First-principles data

reaction MoCp(CO)2(NO)* → Mo(CO)2(NO)* + (Cp)* on Mo(110) precovered with 11.4 O per nm², simulation cell of 1.75 nm² in the surface plane / optB88-vdW//rev-vdW-DF2 (remark: the same calculation in rev-vdW-DF2 missed its lab check on clean surfaces' barriers; the layer has a lower arrangement that the search missed; the layer rearranges into a higher form than its reference, and a lower one may exist; the clean surface's value is doubtful) / ΔΔE_TS (covered − clean, each vs. gas phase): 3.51 eV
dissociation of adsorbed CH₃CH(CH₃)OH into adsorbed CH₃CH(CH₂)OH and H on Ir(111) at an EtCp precoverage of 1.9 nm⁻², simulation cell of 1.61 nm² in the surface plane / r2SCAN+rVV10//rev-vdW-DF2 (remark: the same calculation in rev-vdW-DF2 missed its lab check on clean surfaces' barriers; it binds differently on the clean surface; the clean surface's cell may differ in width) / ΔΔE_TS (covered − clean, each vs. gas phase): 0.42 eV
reaction CH₃OH* → CH₃O* + H* on Ru(101̄5) precovered with 2.2 TMM per nm², 1.35 nm² cell, tmm: trimethylenemethane / r2SCAN+rVV10//rev-vdW-DF2 (remark: the same calculation in rev-vdW-DF2 missed its lab check on clean surfaces' barriers; the layer has a lower arrangement that the search missed; counts from the reactant's rearranged layer; the top may be too high, as its layer is in a higher form than the reactant's; the search may have missed a lower arrangement of the layer) / ΔΔE_TS (covered − clean, each vs. gas phase): 0.36 eV
reaction RuCp2* + H* → Ru(Cp)* + CpH* on Al-terminated RuAl(100) precovered with 16.1 H per nm², simulation cell of 1.61 nm² in the surface plane / rev-vdW-DF2 (remark: this method missed its lab check on clean surfaces' barriers; the clean surface's value is doubtful; DFT didn't follow the whole path; it binds differently on the clean surface; the clean surface's cell may differ in width) / ΔΔE_TS (covered − clean, each vs. gas phase): -1.36 eV
TaI₂* → TaI* + I* on Al-terminated Al₃Ta(110) with 17.2 Al/nm² preadsorbed, simulation cell of 1.4 nm² in the surface plane / rev-vdW-DF2 (remark: this method missed its lab check on clean surfaces' barriers; the top lies below the separated reactants or products) / ΔΔE_TS (covered − clean, each vs. gas phase): -0.01 eV
reaction TiCpCl3* → TiCl3* + (Cp)* on Al-terminated γ-TiAl(110) precovered with 5.8 C2H5 per nm², simulation cell of 1.37 nm² in the surface plane / rev-vdW-DF2 (remark: this method missed its lab check on clean surfaces' barriers; the surface itself rearranges; the layer rearranges into a higher form than its reference, and a lower one may exist; may include a further rebuilding of the surface; only an estimate, as no saddle converged; it binds differently on the clean surface; the clean surface's value is doubtful) / ΔΔE_TS (covered − clean, each vs. gas phase): 3.21 eV
the reaction SiH4* → SiH3* + H* on Co/Si-terminated CoSi(100) precovered with 1.3 iPr-amd per nm², 1.56 nm² cell, iPr-amd: N,N'-diisopropylacetamidinate / RPBE//rev-vdW-DF2 (remark: the saddle has no imaginary mode on a rigid slab; the saddle is mainly another motion than the bond's breaking; the clean surface's value is doubtful; the clean surface's cell may differ in width) / ΔΔE_TS (covered − clean, each vs. gas phase): 0.16 eV
N₂H₄* → 2 NH₂* on acac-precovered Rh(211) (1.7 acac/nm²), 1.78 nm² cell, acac: acetylacetonate / r2SCAN+rVV10//rev-vdW-DF2 (remark: the same calculation in rev-vdW-DF2 missed its lab check on clean surfaces' barriers; the slab's lower magnetic state isn't used; the clean surface's cell may differ in width) / ΔΔE_TS (covered − clean, each vs. gas phase): 0.04 eV
reaction Si3H8* → SiH3SiH2* + SiH3* on Si-terminated IrSi(011) (axes b < a < c) precovered with 5.1 F per nm², simulation cell of 1.57 nm² in the surface plane / optB88-vdW//rev-vdW-DF2 (remark: the same calculation in rev-vdW-DF2 missed its lab check on clean surfaces' barriers; the surface itself rearranges; only an estimate, as no saddle converged; the clean surface's value is doubtful; further bonds break past the saddle) / ΔΔE_TS (covered − clean, each vs. gas phase): -0.19 eV
reaction SiO* → O* + Si* on Si-terminated Mo3Si(110) precovered with 11.8 O per nm², simulation cell of 1.35 nm² in the surface plane / r2SCAN+rVV10//rev-vdW-DF2 (remark: the same calculation in rev-vdW-DF2 missed its lab check on clean surfaces' barriers; the layer has a lower arrangement that the search missed; the barrier may be too high, as the path starts above the reactants' lowest state; the saddle has no imaginary mode on a rigid slab; the surface itself rearranges; the layer rearranges into a higher form than its reference, and a lower one may exist) / ΔΔE_TS (covered − clean, each vs. gas phase): 0.82 eV
Si₃H₈* → SiH₃SiH₂* + SiH₃* on Cl-precovered (6.9 nm⁻²) Ni/Si-terminated NiSi(111), simulation cell of 1.16 nm² in the surface plane / rev-vdW-DF2 (remark: this method missed its lab check on clean surfaces' barriers; it binds differently on the clean surface) / ΔΔE_TS (covered − clean, each vs. gas phase): 1.44 eV
decomposition of W(CH₃)₆* to W(CH₂)(CH₃)₅* + H* over silicon-terminated tetragonal WSi₂(112) with preadsorbed chlorine (6.4 atoms/nm²), simulation cell of 1.24 nm² in the surface plane / rev-vdW-DF2 (remark: this method missed its lab check on clean surfaces' barriers; the layer has a lower arrangement that the search missed; the surface itself rearranges; the layer rearranges into a higher form than its reference, and a lower one may exist; may include a further rebuilding of the surface; only an estimate, as no saddle converged; the clean surface's value is doubtful) / ΔΔE_TS (covered − clean, each vs. gas phase): 0.56 eV
surface reaction Nb(CH₃)₃Cl₂* + Si* ⟶ Nb(CH₃)₃Cl* + SiCl* over Si-terminated NbSi₂(101̄2) with 13.7 nm⁻² of preadsorbed Si, simulation cell of 1.53 nm² in the surface plane / RPBE//rev-vdW-DF2 (remark: the layer has a lower arrangement that the search missed; the surface itself rearranges) / ΔΔE_TS (covered − clean, each vs. gas phase): 0.58 eV
the reaction Cu(dmap)2* → Cu(dmap)* + dmap* on Al-terminated θ-CuAl2(001) precovered with 5.5 C2H5 per nm², 1.83 nm² cell, dmap: 1-dimethylamino-2-propoxide / rev-vdW-DF2 (remark: this method missed its lab check on clean surfaces' barriers; the surface itself rearranges; the layer rearranges into a higher form than its reference, and a lower one may exist; the clean surface was searched harder than the layer; the clean surface's value is doubtful) / ΔΔE_TS (covered − clean, each vs. gas phase): 4.22 eV
reaction RuF₅* → RuF₄* + F* on Ru/Si-terminated CsCl-type RuSi(110) with 3.1 N(CH₃)₂ per nm² preadsorbed, simulation cell of 0.97 nm² in the surface plane / optB88-vdW//rev-vdW-DF2 (remark: the same calculation in rev-vdW-DF2 missed its lab check on clean surfaces' barriers; the saddle has no imaginary mode on a rigid slab; the clean surface's value is doubtful) / ΔΔE_TS (covered − clean, each vs. gas phase): -0.77 eV
surface reaction NH₃_ad → NH₂_ad + H_ad on Si-terminated TaSi₂(101̄2) in the presence of 7.9 coadsorbed N per nm², simulation cell of 1.53 nm² in the surface plane / optB88-vdW//rev-vdW-DF2 (remark: the same calculation in rev-vdW-DF2 missed its lab check on clean surfaces' barriers; the barrier may be too high, as the path starts above the reactants' lowest state; the surface itself rearranges; the layer rearranges into a higher form than its reference, and a lower one may exist; the search may have missed a lower arrangement of the layer; may include a further rebuilding of the surface) / ΔΔE_TS (covered − clean, each vs. gas phase): -0.27 eV